Computed values

Q: What does r2SCAN meta-GGA give for Ba4SiGeTe8 (Pm)?
A: The hole mass (harmonic mean over directions) is 0.380 m_e and the energy of mixing from Ba2SiTe4 and Ba2GeTe4 in the P21/m structure is 0.469 meV/atom.

Task: estimate the DFT (PBEsol) result for Tl3Rb2KI6 (C2/m, #12) (remark: doubtful: it relaxed to a cell whose proportions differ from the given one's by over 8%).
Answer: hole mass (harmonic mean over directions) 1.188 m_e, shear modulus (Hill average) 6.09 GPa, Young's modulus (Hill average) 16.00 GPa, highest zone-centre vibration of the computed cell 99.71 cm⁻¹, energy of mixing from RbTlI2 and KTlI2 in the R-3m structure 0.819 meV/atom and Poisson's ratio (Hill average) 0.315

Q: What does DFT (PBEsol) give for HfZnMgO4 (Cm, #8)?
A: The hole mass (harmonic mean over directions) is 1.098 m_e and the energy of mixing from Zn2HfO4 and Mg2HfO4 in the C2/m structure is 3.559 meV/atom.

Q: What does DFT (PBEsol) give for ordered Ga0.5Al0.5P0.5Sb0.5 (Cm, #8) (remark: doubtful: the gap is so narrow that the bands may be inverted)?
A: The hole mass (harmonic mean over directions) is 0.207 m_e.

Task: estimate the TASK result for ReSTe (P-1, #2).
Answer: hole mass (harmonic mean over directions) 0.709 m_e

Q: What does BLYP give for ZnCd7S8 (Cm)?
A: The hole mass (harmonic mean over directions) is 0.375 m_e.

Task: estimate the r2SCAN+D3(BJ)-ATM result for HgRbF2Br (P21/m, #11) (remark: doubtful).
Answer: hole mass (harmonic mean over directions) 4.560 m_e

Task: estimate the DFT (PBEsol) result for Cd4S2TeSe (I-4).
Answer: hole mass (harmonic mean over directions) 0.205 m_e, shear modulus (Hill average) 15.91 GPa, Young's modulus (Hill average) 43.44 GPa, highest zone-centre vibration of the computed cell 273.8 cm⁻¹, energy of mixing from Cd2SSe and Cd2STe in the I-42d structure 4.420 meV/atom and Poisson's ratio (Hill average) 0.365

Q: What does WC give for BiInPd2Ti2 (I-42d, #122)?
A: The hole mass (harmonic mean over directions) is 0.978 m_e.

Task: estimate the r2SCAN meta-GGA result for Cs2Rb4Au6Sb3As (Pm) (remark: doubtful).
Answer: hole mass (harmonic mean over directions) 0.514 m_e

Q: What does HSE06 hybrid DFT give for ZrMgNa2Se4 (P2/m, #10)?
A: The hole mass (harmonic mean over directions) is 0.460 m_e.

Task: estimate the r2SCAN+D3(BJ) result for ordered Hf0.75Ti0.25S1.25Se0.75 (Cm, #8).
Answer: hole mass (harmonic mean over directions) 0.380 m_e

Q: What does r2SCAN meta-GGA give for MnMg2Cl6 (C2/m, #12) (remark: doubtful)?
A: The hole mass (harmonic mean over directions) is 1.554 m_e.

Q: What does optPBE-vdW give for CdRbSbBr5Cl (P1, #1) (remark: doubtful: it relaxed to a cell whose proportions differ from the given one's by over 8%)?
A: The hole mass (harmonic mean over directions) is 3.841 m_e and the energy of mixing from RbCdSbCl6 and RbCdSbBr6 in the P312 structure is -1.288 meV/atom.

Task: estimate the r2SCAN-L result for AlCdZnAgS4 (I-4, #82) (remark: doubtful).
Answer: hole mass (harmonic mean over directions) 0.728 m_e

Task: estimate the DFT (PBEsol) result for HgAgLiBr4 (I-4, #82).
Answer: hole mass (harmonic mean over directions) 0.764 m_e, shear modulus (Hill average) 4.69 GPa, Young's modulus (Hill average) 12.57 GPa, elastic constant C11 17.65 GPa, elastic constant C12 12.13 GPa and elastic constant C13 11.32 GPa

Q: What does r2SCAN meta-GGA give for Al3Ga2InP6 (C2, #5)?
A: The hole mass (harmonic mean over directions) is 0.303 m_e.

Task: estimate the PBEsol+D3(BJ) result for Ga6Te2Se3S (Cm, #8).
Answer: hole mass (harmonic mean over directions) 0.490 m_e

Q: What does r2SCAN meta-GGA give for Ga2AlAs3 (Cc)?
A: The hole mass (harmonic mean over directions) is 0.211 m_e.

Q: What does WC give for Y2Ga4ScAlN8 (Amm2)?
A: The hole mass (harmonic mean over directions) is 2.079 m_e.

Task: estimate the r2SCAN+rVV10 result for Tl2ZrBr6 (R-3).
Answer: hole mass (harmonic mean over directions) 1.422 m_e

Task: estimate the r2SCAN meta-GGA result for a two-dimensional (2D) nanosheet of SnZr2Hf2S10 (C2/m, #12) (2L).
Answer: hole mass (harmonic mean over directions) 0.433 m_e

Q: What does HSE06 hybrid DFT give for Fr2Tl3I5 (C2/m) (remark: doubtful)?
A: The hole mass (harmonic mean over directions) is 1.613 m_e.

Task: estimate the PBEsol+D3(BJ) result for ordered Mg0.25Zn0.75Se0.25Te0.75 (Pmm2, #25) (remark: doubtful).
Answer: hole mass (harmonic mean over directions) 0.242 m_e

Q: What does r2SCAN meta-GGA give for MoSnPtS6 (P312, #149) (remark: doubtful: the gap is so narrow that the bands may be inverted)?
A: The hole mass (harmonic mean over directions) is 0.660 m_e.

Task: estimate the r2SCAN+D3(BJ) result for NbTeSeI2 (C2/m, #12).
Answer: hole mass (harmonic mean over directions) 1.212 m_e

Q: What does DFT (PBEsol) give for AgCuMg2K2Se4 (P-1, #2) (remark: doubtful)?
A: The hole mass (harmonic mean over directions) is 0.940 m_e.

Q: What does DFT-LDA give for GaCdAsS (R3m, #160)?
A: The hole mass (harmonic mean over directions) is 0.063 m_e.

Q: What does N12 give for Ba4Zn2As2BiSb (Pm, #6) (remark: doubtful: the gap is so narrow that the bands may be inverted)?
A: The hole mass (harmonic mean over directions) is 0.096 m_e.

Task: estimate the r2SCAN meta-GGA result for ordered Cs1.5Rb0.5NaAs (P3m1, #156) (remark: doubtful).
Answer: hole mass (harmonic mean over directions) 2.524 m_e

Q: What does rev-vdW-DF2 give for SrO4Cl2 (Ccce, #68) (remark: doubtful)?
A: The hole mass (harmonic mean over directions) is 2.516 m_e.

Task: estimate the DFT (PBEsol) result for CoCs2SeSF (P3m1, #156) (remark: doubtful).
Answer: hole mass (harmonic mean over directions) 2.586 m_e